Calculations on the reaction H2O(g) + Cl* → OH* + HCl(g) (exchange with a surface group; the molecule's H atom bonds to the surface group's Cl atom, and the rest of the molecule stays on the surface) at a surface Ga atom on otherwise clean GaN(11-20) (with H bonded to a neighboring N, cell area 1.14 nm²) with r2SCAN+rVV10 yield a change in the cell's outward dipole (after the step, with any gaseous product gone, from the surface before the step) of 0.13 e Å.
With HSE06 + transition-state theory with r2SCAN prefactors, we obtain for hydrogen interstitial (H_i) in amorphous In-Sn oxide with In:Sn = 5:1 (sample-averaged value) (remark: a learned potential made the glass; the activation energy is too high, to judge by measurements on In-Ga-Zn oxides) a log10 of the defect's diffusivity in cm²/s (at 100 °C, Fermi level at the conduction band minimum, with trapping at charge -1) of -19.3, a log10 of the defect's diffusivity in cm²/s (at 200 °C, Fermi level at the conduction band minimum, with trapping at charge -1) of -15.6, a log10 of the defect's diffusivity in cm²/s (at 300 °C, Fermi level at the conduction band minimum, with trapping at charge -1) of -13.1 and a log10 of the defect's diffusivity in cm²/s (at 400 °C, Fermi level at the conduction band minimum, with trapping at charge -1) of -11.4.
With r2SCAN+rVV10, we obtain for atomic N adsorbed on bare α-Al2O3(1-102) (coverage 0.82 per nm²) a net Bader charge on the adsorbate of -0.53 e, a vacuum level shift on adsorption of 0.41 eV and a magnitude of the adsorbate's Hirshfeld spin moment of 0.79 μB.
With PBEsol ΔSCF on HSE06 geometries, we obtain for an O atom (bonded to 1 H at 1.00 Å, 1 Ga at 1.84 Å and 1 Zn at 2.02 Å; bonded to the added H; 0.7 Å into the amorphous InGa3Zn2O8 from the interface) at N on O's site with added H (charge +4; spin moment 2 μB; 0.4 Å into the amorphous InGa3Zn2O8 from the interface) in a stack of amorphous Al2O3 on an amorphous InGa3Zn2O8 substrate (remark: atoms' shifts narrowly missed their lab check; one small model of the interface; includes a wider rearrangement of the stack; an unsure alignment) an initial-state part of the O 1s shift (relative to the same atom without the defect) of 1.11 eV and a final-state (screening) part of the O 1s shift (relative to the same atom without the defect) of 0.67 eV.
Calculations on SiH2I adsorbed on the Cl-precovered (8.5 nm⁻²), Co/Si-terminated CoSi(100) surface (cell cross-section 1.17 nm^2) with rev-vdW-DF2 (remark: this method missed its lab check on clean surfaces; the surface itself rearranges; the layer rearranges into a higher form than its reference, and a lower one may exist) yield a formation energy (against SiH4(g), HI(g) and H2(g)) of -0.52 eV and a change in adsorption energy from the clean surface (positive if weaker) of 2.21 eV.
Calculations on gaseous Ga(C2H5)Cl2 with ωB97X-D3(BJ) yield a dipole moment of 3.03 D.
With rev-vdW-DF2//r2SCAN+rVV10, we obtain for the etch reaction CuCl2(s) + HNMe2(g) → CuCl(NMe2)(g) + HCl(g) of bulk crystalline CuCl2 [C2/m] (remark: only r2SCAN+rVV10 has a lab check's verdict) an overall reaction energy per atom removed of 1.53 eV.
Calculations on the reaction of NH2OH with Ge(GeH3)4 in water to give Ge(GeH3)3(ONH2) and GeH4 (1 M undissociated species in pure water, implicit solvent only) with LC-ωPBE-D3(BJ)/SMD//B3LYP-D4 (remark: checked against only a few measurements) yield a Gibbs energy of reaction at 25 °C of 34.6 kJ/mol.
Calculations on gaseous Re(OH)2 (name: dihydroxorhenium) with G0W0@ωB97X-D3(BJ)//ωB97X-D3(BJ) (remark: not checked against measurements; a ground state's spin is unsure) yield a binding energy of occupied level 13 (counted from the highest, with levels of like energy grouped) of 31.2 eV.
With HSE06, we obtain for the B interstitial in MgZn7Se8 [F-43m, no. 216] (chemically ordered alloy, elemental reservoirs (Δμi = 0 for all species)) (remark: a lower state may be missing; the guest may have taken a host atom's site; not checked against measurements) a formation energy with Fermi level at valence band top (charge +3) of 0.58 eV.
Calculations on chlorine interstitial (Cl_i) in amorphous Ga-Zn oxide with Ga:Zn = 1:2 (site-averaged) with HISS + transition-state theory with r2SCAN prefactors (remark: a learned potential made the glass; not checked against measurements; a lower hop is often missed; one hop doesn't show how mobile it is) yield a log10 of the lowest-barrier hop's rate per second (charge -1, Cl moves to another place, at 100 °C) of 0.4, a log10 of the lowest-barrier hop's rate per second (charge -1, Cl moves to another place, at 250 °C) of 3.9 and a log10 of the lowest-barrier hop's rate per second (charge -1, Cl moves to another place, at 400 °C) of 5.8.
Calculations on a Ti atom occupying a Ga lattice site complexed with the H interstitial in monoclinic gallium sesquioxide (charge +1, spin 1/2, on the Ga site with 6 O at a mean 2.00 Å, about C1 symmetry, nucleus: Ga with 4 O at 1.83 to 1.86 Å, 3.33 Å from the atom with the most spin) with HSE06 (remark: rough, as it's sensitive to the k-mesh; the isotropic part lacks core polarization) yield a principal ⁶⁹Ga hyperfine value (smallest in size) of 38.0 MHz, a principal ⁶⁹Ga hyperfine value (middle in size) of 38.4 MHz and a principal ⁶⁹Ga hyperfine value (largest in size) of 42.7 MHz.